Relaxed structures from a DFT study of Cu on Si's site near the interface of pseudomorphic Si0.75Ge0.25 on Si(001)

They can include metastable forms and reference structures, such as a clean host or a free molecule. Learned potentials proposed many of the starting structures, and made any amorphous part.

A periodic cell (CuGe30Si209, charge -3), relaxed in r2SCAN:
240
Lattice="12.174 0 0 0 12.174 0 0 0 32.9198" pbc="T T T"
Si 7.914 0.601 0.692
Si 11.563 1.856 0.697
Si 3.037 3.034 0.714
Si 6.679 4.288 0.695
Ge 10.342 5.477 0.716
Si 1.828 6.686 0.714
Si 5.468 7.927 0.711
Ge 9.121 9.136 0.718
Ge 0.627 10.312 0.695
Si 4.268 11.567 0.716
Ge 0.011 0.028 2.094
Si 3.66 1.216 2.084
Ge 7.309 2.445 2.089
Si 10.969 3.636 2.11
Si 2.407 4.852 2.068
Si 6.103 6.109 2.062
Si 9.747 7.309 2.125
Si 1.228 8.482 2.114
Si 4.853 9.741 2.09
Si 8.471 10.98 2.093
Ge 4.247 5.498 3.449
Si 7.907 6.712 3.445
Si 1.866 0.61 3.472
Si 5.468 1.799 3.469
Si 9.164 3.034 3.482
Si 0.603 4.276 3.467
Si 11.577 7.893 3.481
Si 3.038 9.136 3.474
Si 6.667 10.355 3.465
Ge 10.305 11.568 3.504
Si 6.086 0.004 4.848
Si 7.287 8.52 4.796
Si 10.968 9.706 4.835
Si 2.464 10.975 4.833
Si 9.721 1.248 4.898
Ge 1.214 2.433 4.874
Ge 4.869 3.626 4.889
Ge 8.529 4.88 4.863
Si 0.004 6.079 4.864
Si 3.61 7.321 4.853
Si 7.887 0.646 6.229
Si 1.821 6.683 6.238
Ge 5.477 7.887 6.22
Ge 9.125 9.086 6.207
Ge 0.617 10.36 6.229
Si 4.26 11.615 6.213
Si 11.539 1.823 6.273
Si 3.029 3.05 6.297
Si 6.705 4.255 6.278
Si 10.38 5.467 6.259
Si 12.172 0.02 7.647
Si 3.656 1.224 7.633
Si 7.3 2.438 7.635
Si 10.965 3.647 7.638
Si 2.43 4.878 7.638
Si 6.075 6.054 7.642
Si 9.709 7.255 7.619
Si 1.21 8.499 7.601
Ge 4.876 9.787 7.618
Ge 8.535 10.984 7.623
Si 1.826 0.623 8.994
Si 5.471 1.862 9.002
Si 9.136 3.03 8.995
Si 0.61 4.266 9.012
Si 4.259 5.446 9.011
Si 7.903 6.651 8.987
Ge 11.54 7.917 9
Ge 3.009 9.131 9.029
Si 6.712 10.358 9.012
Si 10.374 11.575 9.036
Ge 6.108 0.025 10.393
Si 9.729 1.215 10.381
Si 1.26 2.447 10.362
Si 4.862 3.647 10.411
Si 8.487 4.833 10.353
Si 0.018 6.087 10.382
Ge 3.66 7.261 10.448
Ge 7.295 8.503 10.39
Si 10.953 9.76 10.423
Si 2.383 10.987 10.389
Ge 10.317 5.507 11.736
Si 7.944 0.635 11.802
Ge 11.59 1.81 11.753
Si 3.014 3.096 11.779
Si 6.696 4.289 11.76
Si 1.792 6.638 11.801
Si 5.521 7.813 11.839
Si 9.133 9.15 11.784
Si 0.613 10.334 11.785
Ge 4.22 11.576 11.798
Si 7.289 2.461 13.131
Si 1.27 8.514 13.13
Si 3.615 1.272 13.153
Ge 10.947 3.667 13.196
Si 2.531 4.914 13.187
Si 6.016 5.994 13.223
Si 9.703 7.332 13.157
Ge 4.871 9.677 13.194
Si 8.523 10.966 13.156
Si 0.015 12.141 13.166
Si 1.83 0.598 14.521
Si 9.068 3.076 14.532
Si 0.681 4.288 14.466
Cu 4.248 5.49 14.518
Si 7.88 6.679 14.487
Ge 11.573 7.947 14.503
Si 10.352 11.557 14.515
Ge 5.456 1.876 14.568
Si 3.031 9.068 14.6
Si 6.726 10.341 14.554
Ge 9.719 1.229 15.902
Ge 1.251 2.465 15.9
Si 4.87 3.805 15.868
Si 8.497 4.895 15.905
Ge 0.044 6.07 15.92
Si 3.671 7.196 15.862
Si 7.294 8.489 15.892
Si 10.946 9.768 15.916
Si 2.431 10.949 15.883
Si 6.082 12.154 15.902
Si 5.434 7.915 17.241
Si 7.876 0.598 17.292
Si 11.575 1.845 17.288
Si 3.13 3.074 17.264
Si 6.681 4.251 17.27
Si 10.332 5.469 17.266
Si 1.885 6.742 17.293
Si 9.115 9.123 17.256
Si 0.609 10.365 17.267
Si 4.252 11.56 17.263
Si 0.001 0.01 18.637
Si 3.654 1.226 18.623
Si 7.312 2.446 18.643
Si 10.952 3.661 18.645
Si 2.447 4.879 18.627
Si 6.087 6.1 18.611
Si 9.739 7.305 18.627
Si 1.207 8.535 18.642
Si 4.875 9.737 18.628
Si 8.513 10.947 18.635
Si 1.835 0.612 19.995
Si 5.48 1.829 19.993
Si 9.134 3.036 20.009
Si 0.62 4.271 19.987
Si 4.269 5.488 19.99
Si 7.905 6.702 19.985
Si 11.557 7.925 19.998
Si 3.043 9.142 19.992
Si 6.686 10.356 20.001
Si 10.345 11.567 19.992
Si 6.092 0.011 21.362
Si 9.746 1.215 21.367
Si 1.219 2.441 21.352
Si 4.872 3.66 21.352
Si 8.521 4.876 21.351
Si 0.001 6.094 21.352
Si 3.652 7.311 21.351
Si 7.301 8.526 21.356
Si 10.947 9.744 21.363
Si 2.435 10.96 21.361
Si 7.916 0.614 22.726
Si 11.573 1.826 22.721
Si 3.045 3.05 22.714
Si 6.697 4.265 22.717
Si 10.348 5.482 22.713
Si 1.826 6.703 22.715
Si 5.475 7.918 22.717
Si 9.123 9.138 22.724
Si 0.607 10.35 22.719
Si 4.263 11.573 22.719
Si 0.004 0.002 24.085
Si 3.652 1.225 24.079
Si 7.307 2.442 24.082
Si 10.957 3.656 24.078
Si 2.433 4.875 24.077
Si 6.086 6.091 24.078
Si 9.738 7.307 24.079
Si 1.215 8.524 24.082
Si 4.869 9.745 24.079
Si 8.519 10.962 24.089
Si 1.829 0.614 25.445
Si 5.479 1.831 25.441
Si 9.132 3.048 25.444
Si 0.608 4.266 25.441
Si 4.26 5.482 25.439
Si 7.913 6.697 25.442
Si 11.563 7.915 25.444
Si 3.042 9.136 25.44
Si 6.692 10.352 25.446
Si 10.349 11.571 25.446
Si 6.083 0.004 26.806
Si 9.739 1.223 26.808
Si 1.217 2.441 26.805
Si 4.868 3.656 26.802
Si 8.52 4.871 26.806
Si 12.171 6.089 26.806
Si 3.651 7.309 26.799
Si 7.305 8.524 26.804
Si 10.957 9.743 26.806
Si 2.436 10.962 26.805
Si 7.909 0.612 28.167
Si 11.567 1.834 28.169
Si 3.045 3.049 28.166
Si 6.692 4.261 28.167
Si 10.345 5.477 28.168
Si 1.826 6.701 28.164
Si 5.478 7.913 28.161
Si 9.13 9.135 28.168
Si 0.611 10.353 28.165
Si 4.259 11.57 28.17
Si 0.004 0.005 29.527
Si 3.651 1.224 29.532
Si 7.298 2.434 29.532
Si 10.955 3.656 29.539
Si 2.436 4.876 29.527
Si 6.078 6.086 29.527
Si 9.733 7.303 29.526
Si 1.221 8.527 29.527
Si 4.872 9.738 29.522
Si 8.52 10.962 29.531
Si 1.827 0.613 30.894
Si 5.473 1.829 30.902
Si 9.123 3.041 30.894
Si 0.615 4.268 30.893
Si 4.255 5.482 30.899
Si 7.902 6.698 30.884
Si 11.564 7.911 30.879
Si 3.052 9.128 30.889
Si 6.692 10.351 30.889
Si 10.351 11.576 30.887
Si 8.493 4.868 32.24
Si 0.018 6.1 32.247
Si 7.275 8.517 32.245
Si 10.952 9.737 32.223
Si 2.47 10.963 32.241
Si 9.741 1.221 32.261
Si 1.219 2.44 32.257
Si 4.856 3.655 32.266
Si 3.648 7.306 32.269
Si 6.086 12.172 32.26

A periodic cell (CuGe30Si209, charge -2, net moment 1 μB), relaxed in r2SCAN:
240
Lattice="12.174 0 0 0 12.174 0 0 0 32.9198" pbc="T T T"
Si 7.914 0.601 0.691
Si 11.563 1.856 0.696
Si 3.037 3.035 0.714
Si 6.679 4.288 0.693
Ge 10.342 5.477 0.718
Si 1.828 6.686 0.712
Si 5.468 7.927 0.709
Ge 9.12 9.136 0.717
Ge 0.627 10.311 0.694
Si 4.268 11.567 0.715
Ge 0.012 0.028 2.092
Si 3.66 1.217 2.082
Ge 7.309 2.445 2.087
Si 10.968 3.635 2.11
Si 2.407 4.852 2.067
Si 6.103 6.109 2.061
Si 9.748 7.31 2.124
Si 1.228 8.482 2.112
Si 4.853 9.741 2.088
Si 8.471 10.98 2.091
Ge 4.247 5.498 3.447
Si 7.908 6.712 3.444
Si 1.866 0.61 3.469
Si 5.468 1.8 3.467
Si 9.162 3.032 3.481
Si 0.603 4.276 3.466
Si 11.578 7.895 3.48
Si 3.038 9.136 3.471
Si 6.666 10.355 3.462
Ge 10.305 11.569 3.5
Si 6.086 0.004 4.845
Si 3.61 7.321 4.85
Si 7.286 8.521 4.793
Si 10.969 9.71 4.834
Si 2.463 10.974 4.829
Si 9.719 1.245 4.897
Ge 1.214 2.433 4.871
Ge 4.868 3.627 4.885
Ge 8.529 4.879 4.861
Si 0.003 6.08 4.863
Si 7.886 0.642 6.228
Si 1.82 6.685 6.235
Ge 5.477 7.887 6.216
Ge 9.124 9.088 6.202
Ge 0.617 10.365 6.228
Si 4.259 11.615 6.207
Si 11.539 1.821 6.269
Si 3.029 3.05 6.293
Si 6.705 4.254 6.273
Si 10.38 5.467 6.257
Si -0.001 0.024 7.648
Si 3.655 1.223 7.628
Si 7.301 2.437 7.629
Si 10.966 3.646 7.633
Si 2.429 4.879 7.633
Si 6.075 6.054 7.636
Si 9.707 7.258 7.614
Si 1.208 8.502 7.595
Ge 4.877 9.789 7.612
Ge 8.533 10.98 7.625
Si 1.829 0.63 8.997
Si 5.472 1.854 8.993
Si 9.139 3.026 8.989
Si 0.61 4.267 9.008
Si 4.259 5.446 9.003
Si 7.902 6.652 8.984
Ge 11.536 7.923 8.993
Ge 3.007 9.141 9.018
Si 6.707 10.353 9.015
Si 10.374 11.576 9.034
Si 8.497 4.832 10.341
Ge 6.108 0.023 10.393
Si 9.733 1.216 10.379
Si 1.265 2.457 10.368
Si 4.865 3.642 10.395
Si 0.006 6.09 10.369
Ge 3.654 7.268 10.429
Ge 7.29 8.495 10.395
Si 10.947 9.761 10.421
Si 2.382 10.991 10.389
Si 6.708 4.263 11.736
Ge 10.316 5.508 11.735
Si 7.949 0.629 11.798
Ge 11.594 1.813 11.753
Si 3.03 3.106 11.781
Si 1.777 6.663 11.776
Si 5.503 7.807 11.836
Si 9.128 9.148 11.785
Si 0.607 10.342 11.781
Ge 4.219 11.577 11.798
Si 7.309 2.457 13.127
Si 1.25 8.52 13.126
Si 3.623 1.278 13.157
Ge 10.969 3.674 13.195
Si 2.534 4.959 13.158
Si 6.016 5.956 13.189
Si 9.683 7.326 13.155
Ge 4.864 9.674 13.196
Si 8.521 10.963 13.157
Si 0.015 12.145 13.167
Si 1.835 0.597 14.52
Si 9.087 3.079 14.531
Si 0.704 4.304 14.477
Cu 4.253 5.488 14.53
Si 7.858 6.665 14.493
Ge 11.556 7.943 14.504
Si 10.352 11.558 14.514
Ge 5.471 1.883 14.565
Si 3.018 9.061 14.594
Si 6.721 10.342 14.553
Ge 9.725 1.23 15.903
Ge 1.262 2.467 15.901
Si 4.907 3.81 15.888
Si 8.504 4.89 15.909
Ge 0.037 6.076 15.926
Si 3.63 7.19 15.884
Si 7.283 8.486 15.89
Si 10.939 9.767 15.917
Si 2.431 10.945 15.883
Si 6.084 12.158 15.905
Si 5.427 7.902 17.239
Si 7.881 0.596 17.293
Si 11.58 1.849 17.288
Si 3.136 3.087 17.265
Si 6.705 4.248 17.294
Si 10.331 5.469 17.273
Si 1.86 6.742 17.32
Si 9.109 9.118 17.256
Si 0.605 10.365 17.266
Si 4.252 11.559 17.262
Si 0.003 0.012 18.636
Si 3.66 1.23 18.622
Si 10.954 3.66 18.648
Si 2.446 4.879 18.638
Si 6.088 6.099 18.621
Si 9.737 7.306 18.631
Si 4.871 9.732 18.623
Si 8.512 10.943 18.635
Si 7.321 2.436 18.655
Si 1.199 8.545 18.655
Si 1.837 0.615 19.992
Si 5.482 1.827 19.999
Si 9.14 3.035 20.016
Si 0.618 4.269 19.995
Si 4.27 5.487 19.997
Si 7.906 6.704 19.992
Si 11.552 7.927 20.006
Si 3.043 9.144 19.996
Si 6.684 10.351 20
Si 10.345 11.565 19.991
Si 6.091 0.005 21.363
Si 9.748 1.211 21.37
Si 1.219 2.439 21.356
Si 4.873 3.658 21.357
Si 8.521 4.876 21.355
Si 0 6.094 21.356
Si 3.652 7.312 21.356
Si 7.302 8.527 21.361
Si 10.946 9.746 21.367
Si 2.438 10.965 21.361
Si 7.915 0.611 22.726
Si 11.574 1.824 22.725
Si 3.045 3.05 22.717
Si 6.697 4.264 22.72
Si 10.348 5.482 22.717
Si 1.826 6.703 22.718
Si 5.475 7.918 22.721
Si 9.122 9.139 22.728
Si 0.608 10.352 22.72
Si 4.263 11.573 22.723
Si 0.004 0.001 24.088
Si 3.653 1.225 24.082
Si 7.307 2.439 24.083
Si 10.957 3.655 24.08
Si 2.434 4.875 24.079
Si 6.086 6.091 24.081
Si 9.739 7.308 24.081
Si 1.215 8.526 24.082
Si 4.869 9.744 24.083
Si 8.518 10.962 24.093
Si 1.829 0.614 25.447
Si 5.479 1.83 25.443
Si 9.132 3.046 25.445
Si 0.608 4.266 25.442
Si 4.26 5.481 25.441
Si 7.913 6.697 25.443
Si 11.564 7.916 25.445
Si 3.042 9.136 25.442
Si 6.691 10.351 25.45
Si 10.349 11.57 25.449
Si 6.083 0.004 26.808
Si 9.74 1.222 26.811
Si 1.217 2.441 26.807
Si 4.869 3.655 26.803
Si 8.52 4.87 26.806
Si 12.172 6.09 26.807
Si 3.651 7.308 26.801
Si 7.305 8.523 26.806
Si 10.957 9.742 26.808
Si 2.437 10.961 26.807
Si 7.909 0.612 28.168
Si 11.567 1.833 28.171
Si 3.045 3.049 28.167
Si 6.692 4.261 28.168
Si 10.345 5.477 28.168
Si 1.827 6.701 28.165
Si 5.478 7.912 28.162
Si 9.13 9.134 28.169
Si 0.611 10.352 28.166
Si 4.259 11.57 28.172
Si 0.004 0.004 29.528
Si 3.651 1.224 29.533
Si 7.298 2.434 29.533
Si 10.955 3.656 29.538
Si 2.436 4.876 29.527
Si 6.078 6.086 29.527
Si 9.733 7.303 29.526
Si 1.221 8.527 29.528
Si 4.872 9.737 29.523
Si 8.52 10.962 29.531
Si 1.826 0.613 30.895
Si 5.473 1.829 30.902
Si 9.124 3.042 30.893
Si 0.615 4.268 30.892
Si 4.256 5.482 30.898
Si 7.902 6.698 30.884
Si 11.563 7.91 30.879
Si 3.053 9.127 30.889
Si 6.691 10.351 30.889
Si 10.351 11.575 30.887
Si 8.494 4.868 32.241
Si 0.018 6.1 32.248
Si 7.275 8.517 32.245
Si 10.952 9.737 32.223
Si 2.471 10.963 32.241
Si 9.741 1.22 32.261
Si 1.219 2.44 32.257
Si 4.856 3.656 32.266
Si 3.648 7.306 32.268
Si 6.086 12.172 32.259

A periodic cell (CuGe30Si209, charge -1), relaxed in r2SCAN:
240
Lattice="12.174 0 0 0 12.174 0 0 0 32.9198" pbc="T T T"
Si 7.914 0.6 0.689
Si 11.563 1.855 0.694
Si 3.038 3.034 0.712
Si 6.68 4.288 0.692
Ge 10.343 5.476 0.718
Si 1.828 6.685 0.711
Si 5.469 7.926 0.707
Ge 9.121 9.135 0.715
Ge 0.628 10.31 0.692
Si 4.268 11.566 0.713
Ge 0.012 0.027 2.088
Si 3.661 1.216 2.079
Ge 7.31 2.444 2.085
Si 10.968 3.633 2.109
Si 2.407 4.852 2.065
Si 6.104 6.109 2.058
Si 9.749 7.31 2.122
Si 1.228 8.481 2.109
Si 4.853 9.74 2.085
Si 8.472 10.979 2.087
Ge 4.248 5.497 3.443
Si 7.909 6.71 3.441
Si 1.866 0.609 3.464
Si 5.47 1.798 3.463
Si 9.162 3.028 3.481
Si 0.603 4.275 3.463
Si 11.578 7.896 3.479
Si 3.038 9.135 3.467
Si 6.666 10.355 3.458
Ge 10.306 11.568 3.496
Si 6.087 0.002 4.84
Si 3.61 7.32 4.844
Si 7.287 8.52 4.788
Si 10.97 9.713 4.832
Si 2.464 10.973 4.824
Si 9.72 1.239 4.896
Ge 1.215 2.431 4.866
Ge 4.869 3.626 4.88
Ge 8.53 4.877 4.856
Si 0.003 6.079 4.859
Si 7.886 0.635 6.227
Si 1.82 6.685 6.229
Ge 5.477 7.886 6.209
Ge 9.123 9.09 6.196
Ge 0.618 10.369 6.225
Si 4.259 11.614 6.2
Si 11.542 1.817 6.263
Si 3.03 3.048 6.286
Si 6.706 4.251 6.267
Si 10.38 5.466 6.252
Si 3.654 1.22 7.62
Si 7.303 2.433 7.622
Si 10.969 3.642 7.623
Si 2.429 4.878 7.624
Si 6.077 6.052 7.627
Si 9.706 7.259 7.604
Si 1.206 8.504 7.587
Ge 4.879 9.789 7.602
Ge 8.53 10.973 7.628
Si 0.001 0.026 7.65
Si 1.834 0.636 9
Si 5.475 1.842 8.98
Si 9.144 3.017 8.978
Si 0.61 4.266 8.998
Si 4.259 5.445 8.991
Si 7.901 6.649 8.975
Ge 11.53 7.93 8.982
Ge 3.005 9.153 9.004
Si 6.701 10.342 9.018
Si 10.374 11.575 9.032
Si 8.513 4.829 10.321
Si 12.165 6.091 10.347
Ge 6.11 0.018 10.391
Si 9.739 1.216 10.376
Si 1.27 2.469 10.37
Si 4.87 3.635 10.373
Ge 3.648 7.275 10.404
Ge 7.285 8.48 10.4
Si 10.941 9.758 10.418
Si 2.38 10.994 10.388
Si 6.728 4.23 11.701
Ge 10.316 5.508 11.731
Si 1.756 6.696 11.739
Si 7.955 0.62 11.792
Ge 11.603 1.815 11.752
Si 3.051 3.118 11.781
Si 5.478 7.795 11.837
Si 9.119 9.144 11.786
Si 0.598 10.35 11.776
Ge 4.219 11.578 11.797
Si 7.336 2.452 13.122
Si 2.533 5.012 13.117
Si 6.018 5.903 13.149
Si 9.659 7.316 13.149
Si 1.225 8.525 13.121
Si 3.63 1.286 13.16
Ge 10.998 3.685 13.187
Ge 4.856 9.668 13.199
Si 8.52 10.96 13.158
Si 0.016 12.148 13.168
Si 1.843 0.59 14.519
Si 9.113 3.085 14.532
Si 0.734 4.32 14.491
Cu 4.254 5.487 14.536
Si 7.831 6.651 14.504
Ge 11.533 7.937 14.505
Si 10.352 11.558 14.513
Ge 5.485 1.908 14.557
Si 3.003 9.039 14.586
Si 6.712 10.35 14.551
Ge 9.734 1.232 15.903
Ge 1.276 2.465 15.899
Si 4.958 3.83 15.924
Si 8.515 4.887 15.915
Ge 0.027 6.08 15.933
Si 3.581 7.168 15.918
Si 7.267 8.488 15.888
Si 10.93 9.766 15.917
Si 2.431 10.931 15.888
Si 6.083 12.172 15.909
Si 5.422 7.882 17.239
Si 7.887 0.598 17.293
Si 11.587 1.854 17.29
Si 3.138 3.109 17.265
Si 6.742 4.25 17.331
Si 10.331 5.471 17.285
Si 9.1 9.115 17.256
Si 0.598 10.365 17.267
Si 4.251 11.56 17.261
Si 1.824 6.742 17.358
Si 0.004 0.016 18.636
Si 3.669 1.238 18.618
Si 6.092 6.1 18.641
Si 9.733 7.309 18.637
Si 4.862 9.726 18.62
Si 8.51 10.942 18.635
Si 7.331 2.423 18.674
Si 10.956 3.661 18.654
Si 2.441 4.88 18.659
Si 1.188 8.562 18.674
Si 1.839 0.625 19.988
Si 5.482 1.826 20.007
Si 9.147 3.035 20.027
Si 0.613 4.268 20.009
Si 4.27 5.488 20.01
Si 7.91 6.708 20.005
Si 11.544 7.929 20.017
Si 3.042 9.147 20.004
Si 6.682 10.344 19.996
Si 10.345 11.567 19.991
Si 6.088 -0.001 21.364
Si 9.749 1.209 21.375
Si 1.219 2.438 21.364
Si 4.873 3.656 21.366
Si 8.522 4.876 21.363
Si 12.172 6.097 21.364
Si 3.651 7.315 21.364
Si 7.301 8.53 21.369
Si 10.943 9.753 21.373
Si 2.44 10.974 21.362
Si 7.914 0.608 22.727
Si 11.574 1.822 22.731
Si 3.045 3.05 22.724
Si 6.698 4.264 22.726
Si 10.347 5.484 22.725
Si 1.825 6.705 22.724
Si 5.475 7.92 22.727
Si 9.121 9.143 22.735
Si 0.609 10.358 22.72
Si 4.262 11.573 22.729
Si 0.004 0.002 24.094
Si 3.653 1.225 24.088
Si 7.306 2.437 24.086
Si 10.957 3.655 24.084
Si 2.433 4.876 24.084
Si 6.086 6.091 24.085
Si 9.738 7.31 24.086
Si 1.216 8.531 24.084
Si 4.868 9.745 24.088
Si 8.517 10.964 24.098
Si 5.479 1.83 25.447
Si 9.132 3.045 25.447
Si 0.608 4.266 25.446
Si 4.26 5.482 25.445
Si 7.913 6.698 25.447
Si 11.564 7.92 25.446
Si 3.042 9.137 25.446
Si 1.829 0.614 25.451
Si 6.691 10.352 25.454
Si 10.349 11.571 25.453
Si 6.083 0.005 26.812
Si 9.74 1.223 26.814
Si 1.218 2.442 26.81
Si 4.869 3.656 26.806
Si 8.519 4.87 26.807
Si 12.172 6.092 26.808
Si 3.65 7.309 26.803
Si 7.305 8.524 26.809
Si 10.956 9.743 26.811
Si 2.436 10.962 26.81
Si 7.91 0.612 28.171
Si 11.567 1.834 28.173
Si 3.046 3.049 28.169
Si 6.692 4.261 28.169
Si 10.345 5.478 28.168
Si 1.826 6.701 28.166
Si 5.477 7.912 28.163
Si 9.13 9.134 28.171
Si 0.611 10.352 28.169
Si 4.258 11.57 28.174
Si 0.004 0.005 29.529
Si 3.651 1.224 29.535
Si 7.298 2.435 29.534
Si 10.956 3.657 29.538
Si 2.436 4.876 29.528
Si 6.079 6.086 29.528
Si 9.733 7.303 29.526
Si 1.22 8.527 29.529
Si 4.872 9.737 29.524
Si 8.521 10.962 29.532
Si 1.827 0.612 30.895
Si 5.474 1.829 30.902
Si 9.124 3.042 30.894
Si 0.615 4.267 30.892
Si 4.256 5.482 30.898
Si 7.902 6.697 30.884
Si 11.563 7.909 30.879
Si 3.053 9.127 30.889
Si 6.692 10.35 30.889
Si 10.351 11.575 30.887
Si 8.495 4.868 32.241
Si 0.018 6.099 32.248
Si 7.275 8.516 32.244
Si 10.952 9.736 32.222
Si 2.471 10.962 32.24
Si 9.742 1.22 32.261
Si 1.219 2.44 32.256
Si 4.857 3.656 32.265
Si 3.649 7.306 32.267
Si 6.086 12.172 32.258
